Crystal	Symmetry	Case	Theory	Remark	Result
hydrogen interstitial close to the amorphous SiO<sub>2</sub>/amorphous InGaZnO<sub>4</sub> interface	-	4.1 Å into the amorphous SiO2 from interface 2, bonded to 1 O at charge +1, bonded to 1 Si at charge -1	DFT-HSE06	one site in one model; one charge is only metastable; this method missed its lab check; includes rebonding	ΔQ (+1/0) 4.6 amu^½ Å
reaction Co(cyclo[CCHCHCHCH])(Cp)* → Co(Cp)* + cyclo[CCHCHCHCH]* on Co(0001)	-	-	r²SCAN+rVV10//rev-vdW-DF2	this method puts whole depositions too far uphill; its magnetic state may differ from rev-vdW-DF2's	ΔE<sub>rxn</sub> (species adsorbed separately) 0.78 eV
elimination of a neutral F atom from gaseous HfF<sub>2</sub>(NH<sub>3</sub>)⁻ (a loosely bound anionic complex) to form HfF(NH<sub>3</sub>)⁻	-	-	ωB97M-V//ωB97X-D3(BJ)	not checked against measurements; a ground state's spin is unsure	energy of dissociation at 0 K 6.86 eV
cubic cobalt monosilicide	P2<sub>1</sub>3	self-supporting film (orientation (100), thickness 0.66 nm), 12 atomic layers, both faces Co/Si-terminated and cut 0.87 Å above the next Co/Si layer, with 5.2 O atoms/nm² adsorbed in an ordered layer on the top face, 300 K, current along the less conductive in-plane <100> axis	PBEsol on rescaled r²SCAN geometries	not checked against measurements; for the clean film: functionals differ widely on its moments	ballistic conductance ratio G/G<sub>clean</sub> (same crystallographic direction) 0.734
F on O's site in amorphous In-Ga-Zn oxide (In:Ga:Zn = 1:4:1)	-	at an O site originally bonded to Ga at 1.88 Å, Ga at 1.89 Å, Ga at 2.00 Å, Fermi level at the conduction band minimum, against ½F2 and ½O2	DFT-HSE06	a learned potential made the glass; not checked against measurements; one site in one model; may include the glass's own relaxation; the ion has left its site, so it's more like an interstitial near a neutral vacancy; includes a lasting rearrangement of the glass	formation energy in charge state -1 0.54 eV
amorphous InGaZnO<sub>4</sub> cooled from the melt at 270 K/ps	-	Zn atom (neighbours O at 1.90, 2.03 and 2.09 Å; H at 1.60 Å; nearest metal Zn at 2.60 Å; 1.6 Å from the defect) at an O vacancy holding one H (charge -1; as H on metal; the missing O was bonded to 1 In, 1 Ga and 2 Zn; nearest metals Zn at 1.8 Å, In at 2.0 Å, Ga at 2.2 Å, Zn at 2.3 Å and In at 3.4 Å)	DFT-r2SCAN	such values missed their lab check; a learned potential made the glass; it may ionize in a larger cell; metals trap two of the electrons, and in HSE06 such forms are almost never as stable as charge +1; includes a lasting rearrangement of the glass; the sign means little, as η is near 1	C_Q(⁶⁷Zn) -34.1 MHz; electric field gradient asymmetry parameter 0.94
4H-SiC	P63mc	Cu on Si's site, on the hexagonal site of Si, net spin 3 μB at charge 0 and 2 μB at charge -1	DFT-HSE06	such values missed their lab check	relaxation energy in charge state 0, from the equilibrium geometry of charge state -1 0.27 eV; S (q = 0, from the q = -1 geometry) 4.5; ħΩ (charge 0, 0/-1 configuration coordinate) 48 meV; relaxation energy in charge state -1, from the equilibrium geometry of charge state 0 0.27 eV; S (q = -1, from the q = 0 geometry) 4.4; ħΩ (charge -1, 0/-1 configuration coordinate) 50 meV
gas-phase dissociation SiH2(NMe2)⁺ → SiH2 + NMe2⁺	-	-	ωB97M-V//ωB97X-D3(BJ)	not checked against measurements; a ground state's spin is unsure; the ion is taken intact, though it has a lower isomer	energy of dissociation at 0 K 5.48 eV
amorphous In-Ga oxide (In:Ga = 3:1)	-	Ga atom (bonded to 4 O; 2.04 Å from the defect) at an O vacancy (charge +2; the missing O was bonded to 1 In and 2 Ga; nearest metals Ga at 2.0 Å, Ga at 2.1 Å, In at 2.2 Å, Ga at 3.2 Å and In at 3.2 Å)	DFT-r2SCAN	such values missed their lab check; a learned potential made the glass	C_Q(⁷¹Ga) 30.3 MHz; electric field gradient asymmetry parameter 0.26
(111) surface of germanium with every outermost atom terminated by a single fluorine atom	-	etch step (*Ge)2GeF2 + HF(g) → (*Ge)GeF3 + *GeH (HF breaking the Ge-Ge back bond; once the site has reacted with 1 F2), 1.25 nm² cell	r²SCAN+rVV10	not checked against measurements; an adsorbed atom starts beneath the surface	adsorption energy E<sub>ads</sub> before reaction (negative = exothermic) -0.41 eV
polar orthorhombic (Pca21) ZrO<sub>2</sub> with La on 6.25% of the cation sites and compensating vacancies on 1.56% of the O sites	-	(001) film at 0% biaxial strain, one quasi-random Zr30La2O63 cell, single domain, axis 1 the long one and 3 along the polarization as counted from fluorite	r²SCAN+rVV10	not checked against measurements	elastic constant C<sub>44</sub> 82 GPa; elastic constant C<sub>55</sub> 76 GPa; elastic constant C<sub>66</sub> 107 GPa
tetragonal (P42/nmc) phase of ZrO<sub>2</sub> doped with Gd on 6.25% of cation sites, with 1.56% of the O sites vacant for charge compensation	-	clamped to the polar phase's (111) plane at -2% biaxial strain, in its own lowest orientation, one quasi-random Zr30Gd2O63 cell	r²SCAN+rVV10	this method missed its lab check	mean strain-clamped static permittivity, electronic plus ionic 35.9; strain-clamped static relative permittivity normal to the film, c axis at about 55° to the normal 41.9; minimum principal static dielectric constant (clamped, constant strain) 20.6; middle principal static relative permittivity at fixed strain 36.7; maximum principal value of the clamped static dielectric tensor (constant strain) 50.5
gas-phase dissociative ionization e⁻ + BH2(NEtMe) → BH2 + NEtMe⁺ (rearranged) + 2 e⁻	-	-	r²SCAN-D4//ωB97X-D3(BJ)	not checked against measurements	thermodynamic threshold energy at 0 K 10.64 eV
hydrogenated amorphous silicon carbide (SiC:H) with 42% H (modelled as Si40C44H60)	-	one Kr atom, at one cell's lowest site, centred 2.23 Å from the nearest atom of the undisturbed glass, closest contact Kr to H 2.48 Å	PBE0-D3(BJ) on r²SCAN+rVV10 geometries	not checked against measurements; the glass is a bond-switching model	ΔE<sub>sol</sub> (free gas → dissolved state, negative if exothermic) 0.14 eV
gas-phase dissociative electron attachment e⁻ + CH3C≡CH → C2H + CH3⁻	-	parent molecule: propyne	PBE0-D3(BJ)//ωB97X-D3(BJ)	not checked against measurements	thermodynamic threshold energy at 0 K 5.56 eV
alpha-germanium selenide	-	As dopant on a Ge site, with the pure elements as reservoirs	r²SCAN+rVV10 with HSE06 band edges	not checked against measurements	formation energy with the Fermi level at midgap 0.84 eV; stable charge state q at midgap E<sub>F</sub> 1 e